Q: What does r2SCAN ΔSCF give for the nearest metal to an H on metal at an O vacancy holding one H (charge -1; with two electrons trapped on metals) in amorphous In-Ga-Zn-O (In:Ga:Zn = 2:3:1) (remark: not checked against measurements; a learned potential made the glass; most sites may ionize in a larger cell; some sites aren't minima in HSE06; some sites include a lasting rearrangement of the glass; most sites are probably less stable than at charge +1)?
A: The scatter (1σ) of the core-level Ga 2p binding-energy shift (over 21 sites where that is Ga) is 0.31 eV.

Q: What does r2SCAN ΔSCF give for a metal with a share of the trapped electrons at interstitial H (charge -1; with two electrons trapped on metals) in amorphous In-Ga-Zn oxide (In:Ga:Zn = 1:4:1) (remark: not checked against measurements; a learned potential made the glass; some sites may ionize in a larger cell; most sites include a lasting rearrangement of the glass; most sites are probably less stable than at charge +1)?
A: The scatter (1σ) of the core-level Ga 2p binding-energy shift (over 17 sites where that is Ga) is 0.32 eV.

Task: estimate the HSE06 ΔSCF on r2SCAN geometries result for the nearest metal to an H on metal at an O vacancy holding one H (charge -1; with two electrons trapped on metals) in gallium zinc oxide (amorphous, 2 Ga per 1 Zn) (remark: not checked against measurements; a learned potential made the glass; some sites may ionize in a larger cell; some sites include a lasting rearrangement of the glass).
Answer: scatter (1σ) of the core-level Ga 2p binding-energy shift (over 20 sites where that is Ga) 0.39 eV

Task: estimate the LAK ΔSCF on r2SCAN geometries result for the nearest metal to an H on metal at an O vacancy holding one H (charge +1) in amorphous In-Ga-Zn-O (In:Ga:Zn = 1:2:1) (remark: not checked against measurements; a learned potential made the glass; some sites include a lasting rearrangement of the glass).
Answer: scatter (1σ) of the core-level Ga 2p binding-energy shift (over 18 sites where that is Ga) 0.19 eV and scatter (1σ) of the core-level Zn 2p binding-energy shift (over 4 sites where that is Zn) 0.35 eV

Q: What does r2SCAN ΔSCF give for the nearest metal to an H on metal at interstitial H (charge -1) in a-Ga2O3 (remark: not checked against measurements; a learned potential made the glass; some sites aren't minima in HSE06; some sites include a lasting rearrangement of the glass; most sites probably have a lower form)?
A: The scatter (1σ) of the core-level Ga 2p binding-energy shift (over 33 sites where that is Ga) is 0.24 eV.